Simulation summary

half-Heusler ZrNiGe in F-43m, (110) surface, 4.1 Å slab; r2SCAN+rVV10; electron affinity (EA) 3.7 eV
Ga2SeS in P-3m1, sheet, 3 layers; PBEsol+D3(BJ) (remark: doubtful); electron affinity (EA) 3.8 eV
Hf$_2$N$_2$Se in Immm, (100) surface, 12.4 Å slab; r²SCAN; electron affinity (EA) 3.1 eV
PH$_4$I in P4/nmm, two-dimensional crystal, 2-layer stack; r2SCAN+D3(BJ); electron affinity (EA) 3.3 eV
BaMgSi in Pnma, (010) surface, 11.9 Å slab; rMS-RPBEl; electron affinity (EA) 2.5 eV
Ba$_2$SeH$_2$ in P-3m1, (10-11) surface, 10.4 Å slab; DFT-LDA; electron affinity (EA) 1.2 eV
Cs$_2$Tl$_3$Cl$_5$ in C2/m, (010) surface, 4.6 Å slab; HSE; electron affinity (EA) 1.0 eV
SrCaCu$_2$P$_2$ in P-3m1, (11-20) surface, 4.0 Å slab; HISS (remark: doubtful: this k-mesh is coarse for a metal); electron affinity (EA) 2.3 eV
BaCeN$_2$ in P6$_3$/mmc, (11-20) surface, 3.6 Å slab; r²SCAN; electron affinity (EA) 1.1 eV
Cd$_4$ZnS$_4$Te in R3m, (11-20) surface, 6.2 Å slab; r²SCAN; electron affinity (EA) 3.8 eV
Ca$_3$InN$_3$ in Cmcm, (001) surface, 5.0 Å slab; GGA-PBEsol; electron affinity (EA) 3.0 eV
YFBr$_2$ in P6$_3$/mmc, two-dimensional crystal, 3-layer stack; N12; electron affinity (EA) 3.4 eV